Relaxed structures from a DFT study of interstitial Hf at the Lomer edge dislocation in Si (Fd-3m)

They can include metastable forms and reference structures, such as a clean host or a free molecule. Learned potentials proposed many of the starting structures, and made any amorphous part.

The defect in the dipole's cell (HfSi560, charge -2), relaxed in r2SCAN:
561
Lattice="19.118 -19.3038 -1.9265 19.1181 19.3038 1.9234 0 0 15.3992" pbc="T T T"
Si 19.298 -17.183 -0.004
Si 21.289 -15.825 -0.004
Si 17.589 -15.662 -0.004
Si 15.898 -11.678 -0.003
Si 19.65 -11.709 -0.004
Si 23.477 -11.725 -0.005
Si 12.127 -11.561 -0.003
Si 25.448 -10.371 -0.006
Si 14.049 -10.295 -0.003
Si 17.785 -10.312 -0.003
Si 21.566 -10.325 -0.004
Si 8.269 -6.473 -0.003
Si 12.112 -6.473 -0.004
Si 15.821 -6.308 -0.004
Si 19.517 -6.194 -0.005
Si 23.368 -6.172 -0.008
Si 27.279 -6.096 -0.031
Si 31.209 -6.066 -0.023
Si 10.191 -5.239 -0.004
Si 6.487 -5.022 -0.003
Si 13.893 -5.021 -0.004
Si 17.569 -4.81 -0.004
Si 21.375 -4.803 -0.005
Si 25.249 -4.75 -0.009
Si 29.203 -4.657 -0.039
Si 33.228 -4.738 0.009
Si 9.016 -1.244 -0.004
Si 11.395 -1.243 -0.004
Si 5.443 -0.756 -0.005
Si 14.978 -0.76 -0.004
Si 1.593 -0.685 -0.004
Si 18.836 -0.707 -0.004
Si 22.697 -0.671 -0.004
Si 26.633 -0.553 -0.007
Si 36.098 -0.528 -0.036
Si 31.629 -0.848 0.091
Si 18.971 -18.495 1.948
Si 21.431 -14.464 1.929
Si 23.421 -13.118 1.924
Si 15.835 -12.99 1.923
Si 19.587 -13.045 1.943
Si 10.191 -9.015 1.922
Si 14.047 -9.01 1.922
Si 17.779 -8.979 1.923
Si 21.551 -8.943 1.923
Si 25.432 -8.944 1.922
Si 29.291 -8.935 1.921
Si 8.258 -7.749 1.922
Si 12.122 -7.748 1.922
Si 15.888 -7.619 1.922
Si 19.622 -7.557 1.923
Si 23.463 -7.563 1.922
Si 27.345 -7.504 1.921
Si 10.204 -3.994 1.922
Si 6.602 -3.721 1.922
Si 13.807 -3.72 1.921
Si 17.374 -3.455 1.922
Si 21.17 -3.437 1.922
Si 25.058 -3.361 1.921
Si 33.087 -3.366 1.92
Si 28.968 -3.306 1.921
Si 8.52 -2.477 1.922
Si 11.889 -2.477 1.922
Si 31.042 -2.19 1.921
Si 5.022 -2.086 1.923
Si 15.398 -2.093 1.921
Si 19.177 -2.05 1.922
Si 22.999 -2.027 1.922
Si 26.917 -1.924 1.921
Si 35.951 -1.815 1.92
Hf 33.672 -0.657 1.92
Si 7.968 1.902 1.922
Si 12.454 1.901 1.922
Si 3.99 2.04 1.923
Si 16.443 2.032 1.921
Si 20.297 2.062 1.921
Si 24.101 2.098 1.921
Si 34.794 2.328 1.919
Si 31.06 2.379 1.921
Si 27.631 2.485 1.921
Si 10.211 3.116 1.922
Si 14.346 3.35 1.921
Si 6.08 3.354 1.922
Si 18.286 3.444 1.921
Si 22.113 3.462 1.921
Si 25.703 3.722 1.921
Si 32.961 3.696 1.92
Si 29.382 3.938 1.921
Si 8.257 7.482 1.921
Si 12.125 7.488 1.921
Si 16.026 7.581 1.922
Si 19.866 7.574 1.922
Si 23.605 7.625 1.921
Si 27.385 7.731 1.921
Si 10.185 8.923 1.92
Si 14.047 8.943 1.922
Si 17.942 8.971 1.923
Si 21.715 8.991 1.922
Si 25.459 9 1.921
Si 29.311 9.006 1.921
Si 23.674 12.997 1.92
Si 19.958 13.124 1.92
Si 16.051 13.176 1.937
Si 18.083 14.507 1.915
Si 21.924 14.497 1.924
Si 17.655 -14.402 1.96
Si 31.63 -0.847 3.75
Si 15.893 -11.677 3.848
Si 12.126 -11.56 3.847
Si 14.047 -10.292 3.849
Si 17.783 -10.313 3.85
Si 8.269 -6.474 3.848
Si 12.111 -6.473 3.847
Si 15.82 -6.307 3.848
Si 19.516 -6.193 3.849
Si 10.19 -5.239 3.847
Si 6.487 -5.022 3.847
Si 13.892 -5.021 3.847
Si 17.569 -4.81 3.847
Si 21.374 -4.802 3.848
Si 33.229 -4.738 3.832
Si 9.016 -1.244 3.847
Si 11.395 -1.242 3.847
Si 14.978 -0.759 3.847
Si 1.593 -0.684 3.849
Si 18.836 -0.706 3.847
Si 22.697 -0.67 3.848
Si 26.633 -0.552 3.849
Si 7.572 0.553 3.848
Si 12.847 0.553 3.847
Si 3.647 0.686 3.847
Si 16.781 0.682 3.846
Si 20.642 0.719 3.847
Si 24.508 0.761 3.849
Si 34.363 1.032 3.826
Si 30.482 1.146 3.832
Si 28.101 1.237 3.839
Si 10.203 4.578 3.847
Si 6.189 4.749 3.849
Si 14.216 4.747 3.846
Si 18.102 4.814 3.846
Si 21.918 4.82 3.846
Si 25.603 5.021 3.847
Si 33.023 5.017 3.837
Si 29.334 5.207 3.836
Si 8.243 6.04 3.848
Si 12.158 6.044 3.847
Si 16.105 6.179 3.846
Si 19.966 6.204 3.846
Si 23.675 6.311 3.846
Si 27.407 6.446 3.841
Si 31.24 6.467 3.846
Si 21.711 10.33 3.846
Si 25.454 10.289 3.845
Si 14.035 10.378 3.846
Si 17.934 10.366 3.846
Si 23.609 11.681 3.846
Si 12.098 11.816 3.847
Si 16.011 11.753 3.847
Si 19.864 11.755 3.846
Si 18.397 15.839 3.846
Si 22.159 15.857 3.847
Si 20.363 17.268 3.846
Si 19.268 -17.192 3.88
Si 17.462 -15.779 3.874
Si 21.265 -15.825 3.861
Si 19.655 -11.699 3.866
Si 23.477 -11.724 3.852
Si 25.448 -10.37 3.851
Si 21.57 -10.318 3.857
Si 23.369 -6.17 3.851
Si 27.279 -6.095 3.873
Si 31.209 -6.065 3.863
Si 25.249 -4.748 3.852
Si 29.203 -4.657 3.881
Si 5.444 -0.756 3.85
Si 36.099 -0.528 3.875
Si 33.428 -3.335 5.748
Si 35.557 -1.97 5.73
Si 31.025 2.407 5.743
Si 18.857 -18.576 5.77
Si 21.42 -14.47 5.785
Si 17.612 -14.446 5.794
Si 19.559 -13.074 5.783
Si 23.413 -13.122 5.778
Si 15.825 -12.993 5.772
Si 10.19 -9.016 5.772
Si 14.045 -9.008 5.773
Si 17.776 -8.978 5.774
Si 25.427 -8.951 5.783
Si 21.553 -8.935 5.779
Si 29.287 -8.945 5.782
Si 8.258 -7.75 5.772
Si 12.12 -7.748 5.773
Si 15.887 -7.618 5.774
Si 19.62 -7.557 5.774
Si 23.465 -7.561 5.778
Si 27.34 -7.519 5.791
Si 10.195 -3.992 5.772
Si 6.584 -3.719 5.772
Si 13.807 -3.718 5.772
Si 17.384 -3.453 5.772
Si 21.2 -3.431 5.772
Si 25.136 -3.344 5.772
Si 29.241 -3.171 5.796
Si 8.507 -2.476 5.771
Si 11.884 -2.477 5.773
Si 4.991 -2.092 5.771
Si 15.403 -2.093 5.771
Si 19.193 -2.049 5.772
Si 23.042 -2.022 5.772
Si 31.46 -1.988 5.776
Si 27.03 -1.906 5.775
Si 7.959 1.902 5.774
Si 12.451 1.901 5.772
Si 3.966 2.036 5.776
Si 16.441 2.032 5.771
Si 20.292 2.062 5.772
Si 24.09 2.1 5.772
Si 34.601 2.187 5.826
Si 27.617 2.472 5.765
Si 10.206 3.116 5.773
Si 14.344 3.35 5.771
Si 6.066 3.351 5.774
Si 18.283 3.444 5.771
Si 22.106 3.464 5.771
Si 25.695 3.718 5.772
Si 32.917 3.716 5.763
Si 29.344 3.948 5.755
Si 8.257 7.483 5.774
Si 12.125 7.488 5.772
Si 16.026 7.581 5.771
Si 19.866 7.574 5.77
Si 23.605 7.625 5.771
Si 27.385 7.729 5.765
Si 10.185 8.924 5.774
Si 14.047 8.943 5.771
Si 17.942 8.971 5.769
Si 21.715 8.991 5.77
Si 25.46 8.999 5.768
Si 29.31 9.006 5.77
Si 23.675 12.995 5.772
Si 19.958 13.124 5.772
Si 16.051 13.176 5.757
Si 18.084 14.508 5.778
Si 21.924 14.496 5.769
Si 19.206 -17.24 7.696
Si 21.225 -15.857 7.695
Si 17.398 -15.831 7.696
Si 15.887 -11.68 7.697
Si 19.646 -11.707 7.697
Si 23.475 -11.725 7.699
Si 12.12 -11.562 7.697
Si 25.445 -10.377 7.702
Si 14.043 -10.294 7.697
Si 17.777 -10.315 7.697
Si 21.564 -10.325 7.698
Si 8.27 -6.473 7.697
Si 12.112 -6.471 7.697
Si 15.823 -6.303 7.697
Si 19.525 -6.188 7.697
Si 23.389 -6.158 7.698
Si 27.319 -6.064 7.707
Si 31.256 -6.04 7.693
Si 10.191 -5.238 7.697
Si 6.487 -5.022 7.697
Si 13.894 -5.019 7.697
Si 17.575 -4.808 7.697
Si 21.387 -4.799 7.697
Si 25.277 -4.738 7.698
Si 33.323 -4.729 7.683
Si 29.27 -4.61 7.711
Si 9.006 -1.244 7.697
Si 11.388 -1.24 7.697
Si 5.415 -0.76 7.697
Si 14.979 -0.76 7.696
Si 1.543 -0.699 7.696
Si 18.841 -0.707 7.697
Si 22.706 -0.67 7.697
Si 35.903 -0.658 7.685
Si 26.647 -0.55 7.697
Si 31.933 -0.573 7.664
Si 7.553 0.548 7.697
Si 12.845 0.552 7.696
Si 3.61 0.677 7.696
Si 16.782 0.681 7.695
Si 20.647 0.718 7.696
Si 24.513 0.766 7.697
Si 34.094 0.769 7.683
Si 28.112 1.237 7.691
Si 30.497 1.229 7.694
Si 10.2 4.578 7.697
Si 6.182 4.747 7.7
Si 14.215 4.747 7.696
Si 18.102 4.814 7.696
Si 21.915 4.821 7.696
Si 25.6 5.02 7.696
Si 33.013 5.017 7.692
Si 29.323 5.207 7.682
Si 8.239 6.038 7.699
Si 12.157 6.044 7.697
Si 16.104 6.179 7.696
Si 19.965 6.205 7.695
Si 23.672 6.311 7.697
Si 27.401 6.449 7.689
Si 31.23 6.467 7.695
Si 21.713 10.328 7.696
Si 25.457 10.284 7.696
Si 14.038 10.378 7.696
Si 17.934 10.369 7.69
Si 23.612 11.677 7.696
Si 12.093 11.802 7.706
Si 16.011 11.76 7.683
Si 19.868 11.752 7.695
Si 18.271 15.9 7.686
Si 22.115 15.854 7.695
Si 20.309 17.27 7.689
Si 18.857 -18.576 9.622
Si 21.417 -14.473 9.607
Si 17.611 -14.448 9.598
Si 19.557 -13.077 9.609
Si 23.409 -13.128 9.613
Si 15.824 -12.995 9.622
Si 10.19 -9.016 9.622
Si 14.046 -9.007 9.62
Si 17.778 -8.977 9.62
Si 21.558 -8.933 9.616
Si 25.436 -8.944 9.62
Si 29.303 -8.929 9.62
Si 8.258 -7.75 9.622
Si 12.12 -7.747 9.621
Si 15.888 -7.618 9.62
Si 19.623 -7.556 9.62
Si 23.472 -7.558 9.618
Si 27.353 -7.507 9.62
Si 10.194 -3.992 9.622
Si 6.582 -3.72 9.622
Si 13.806 -3.716 9.621
Si 17.387 -3.453 9.622
Si 21.206 -3.43 9.622
Si 25.149 -3.341 9.622
Si 33.451 -3.345 9.62
Si 29.289 -3.129 9.621
Si 8.505 -2.477 9.621
Si 11.882 -2.475 9.622
Si 4.987 -2.095 9.622
Si 15.404 -2.093 9.621
Si 19.197 -2.049 9.621
Si 23.05 -2.021 9.622
Si 35.558 -2.008 9.619
Si 27.046 -1.899 9.621
Si 31.555 -1.903 9.62
Si 7.948 1.898 9.621
Si 12.449 1.9 9.621
Si 3.946 2.028 9.622
Si 16.441 2.031 9.62
Si 20.293 2.061 9.621
Si 24.088 2.101 9.621
Si 34.524 2.101 9.619
Si 27.618 2.469 9.62
Si 31.003 2.458 9.621
Si 10.201 3.114 9.621
Si 6.052 3.345 9.621
Si 14.343 3.349 9.62
Si 18.283 3.444 9.62
Si 22.104 3.465 9.621
Si 25.695 3.716 9.621
Si 32.919 3.716 9.62
Si 29.316 3.977 9.62
Si 8.255 7.479 9.626
Si 12.127 7.488 9.622
Si 16.028 7.58 9.621
Si 19.865 7.576 9.619
Si 23.604 7.626 9.621
Si 27.387 7.723 9.621
Si 10.185 8.918 9.628
Si 14.051 8.943 9.62
Si 17.942 8.974 9.617
Si 21.715 8.992 9.621
Si 25.462 8.995 9.621
Si 29.307 9.006 9.62
Si 23.677 12.994 9.62
Si 16.095 13.149 9.618
Si 19.962 13.126 9.617
Si 18.095 14.519 9.612
Si 21.924 14.493 9.619
Si 19.267 -17.194 11.512
Si 17.461 -15.781 11.518
Si 21.264 -15.827 11.531
Si 15.892 -11.678 11.545
Si 19.654 -11.701 11.525
Si 23.472 -11.731 11.537
Si 12.126 -11.561 11.546
Si 25.443 -10.381 11.537
Si 14.047 -10.293 11.544
Si 17.782 -10.314 11.543
Si 21.569 -10.321 11.534
Si 8.27 -6.473 11.547
Si 12.113 -6.472 11.546
Si 15.823 -6.306 11.546
Si 19.525 -6.19 11.545
Si 23.386 -6.163 11.544
Si 27.319 -6.065 11.534
Si 31.255 -6.04 11.547
Si 10.191 -5.239 11.546
Si 6.488 -5.022 11.547
Si 13.895 -5.02 11.545
Si 17.575 -4.81 11.546
Si 21.387 -4.801 11.545
Si 25.275 -4.741 11.544
Si 29.269 -4.611 11.53
Si 9.006 -1.244 11.546
Si 11.388 -1.24 11.547
Si 5.415 -0.76 11.547
Si 14.979 -0.76 11.546
Si 1.543 -0.699 11.548
Si 18.841 -0.707 11.546
Si 22.706 -0.67 11.546
Si 26.647 -0.55 11.546
Si 7.553 0.548 11.546
Si 12.845 0.551 11.546
Si 3.61 0.677 11.548
Si 16.782 0.681 11.545
Si 20.647 0.719 11.546
Si 24.513 0.766 11.546
Si 28.112 1.237 11.55
Si 30.497 1.229 11.548
Si 10.2 4.576 11.545
Si 6.179 4.742 11.544
Si 14.216 4.747 11.545
Si 18.102 4.814 11.545
Si 21.914 4.822 11.546
Si 25.601 5.019 11.545
Si 33.012 5.016 11.548
Si 8.236 6.031 11.545
Si 12.158 6.042 11.545
Si 16.105 6.178 11.546
Si 19.963 6.208 11.546
Si 23.673 6.311 11.545
Si 31.23 6.466 11.545
Si 21.712 10.332 11.545
Si 25.457 10.285 11.546
Si 14.048 10.377 11.546
Si 17.943 10.361 11.546
Si 16.026 11.748 11.546
Si 23.612 11.678 11.545
Si 12.12 11.823 11.546
Si 19.867 11.759 11.546
Si 22.114 15.849 11.546
Si 18.282 15.88 11.546
Si 20.305 17.259 11.545
Si 33.322 -4.729 11.557
Si 35.903 -0.658 11.554
Si 31.934 -0.573 11.576
Si 34.094 0.769 11.556
Si 29.323 5.207 11.559
Si 27.401 6.449 11.552
Si 18.971 -18.496 13.445
Si 17.655 -14.402 13.432
Si 19.587 -13.045 13.449
Si 27.338 -7.521 13.449
Si 29.24 -3.172 13.445
Si 34.601 2.186 13.413
Si 21.43 -14.465 13.463
Si 23.42 -13.121 13.467
Si 15.834 -12.99 13.47
Si 10.191 -9.016 13.471
Si 14.047 -9.01 13.47
Si 17.779 -8.98 13.469
Si 25.425 -8.955 13.457
Si 21.549 -8.945 13.466
Si 29.286 -8.946 13.457
Si 8.259 -7.75 13.472
Si 12.122 -7.749 13.471
Si 15.889 -7.62 13.47
Si 19.621 -7.559 13.469
Si 23.462 -7.567 13.465
Si 10.195 -3.992 13.471
Si 6.583 -3.719 13.472
Si 13.807 -3.719 13.47
Si 17.384 -3.454 13.471
Si 21.199 -3.432 13.47
Si 25.135 -3.345 13.469
Si 33.428 -3.336 13.492
Si 8.507 -2.476 13.471
Si 11.884 -2.477 13.47
Si 4.99 -2.092 13.474
Si 15.403 -2.094 13.47
Si 19.193 -2.05 13.471
Si 23.042 -2.023 13.47
Si 31.46 -1.989 13.464
Si 35.556 -1.97 13.509
Si 27.03 -1.907 13.467
Si 7.959 1.9 13.469
Si 12.451 1.901 13.47
Si 3.965 2.035 13.469
Si 16.441 2.032 13.47
Si 20.293 2.062 13.47
Si 24.089 2.1 13.471
Si 31.025 2.407 13.499
Si 27.617 2.472 13.476
Si 10.206 3.115 13.469
Si 6.065 3.348 13.469
Si 14.344 3.35 13.47
Si 18.284 3.444 13.47
Si 22.106 3.465 13.47
Si 25.695 3.718 13.47
Si 32.917 3.715 13.478
Si 29.344 3.948 13.486
Si 8.255 7.478 13.465
Si 12.127 7.487 13.469
Si 16.028 7.58 13.471
Si 19.866 7.575 13.473
Si 23.605 7.626 13.47
Si 27.385 7.729 13.476
Si 10.185 8.917 13.464
Si 14.05 8.943 13.471
Si 17.943 8.974 13.475
Si 21.715 8.992 13.469
Si 25.46 8.999 13.473
Si 29.31 9.006 13.47
Si 23.677 12.995 13.47
Si 16.095 13.149 13.475
Si 19.962 13.126 13.475
Si 18.095 14.519 13.48
Si 21.924 14.493 13.473
Si 7.571 0.552 15.395
Si 12.847 0.552 15.395
Si 3.647 0.685 15.398
Si 16.781 0.681 15.395
Si 20.643 0.718 15.395
Si 24.508 0.761 15.393
Si 34.361 1.031 15.414
Si 30.482 1.145 15.41
Si 28.101 1.237 15.402
Si 10.203 4.577 15.395
Si 6.189 4.748 15.393
Si 14.217 4.747 15.395
Si 18.103 4.814 15.396
Si 21.918 4.82 15.397
Si 25.603 5.022 15.395
Si 33.023 5.017 15.404
Si 29.333 5.207 15.405
Si 8.243 6.039 15.393
Si 12.159 6.044 15.395
Si 16.105 6.179 15.396
Si 19.967 6.205 15.397
Si 23.674 6.312 15.395
Si 27.407 6.446 15.4
Si 31.239 6.467 15.394
Si 21.713 10.327 15.395
Si 25.455 10.288 15.396
Si 14.038 10.377 15.396
Si 17.933 10.369 15.402
Si 23.61 11.68 15.396
Si 12.092 11.801 15.387
Si 16.011 11.76 15.409
Si 19.868 11.752 15.397
Si 18.271 15.9 15.406
Si 22.114 15.854 15.397
Si 20.308 17.27 15.402
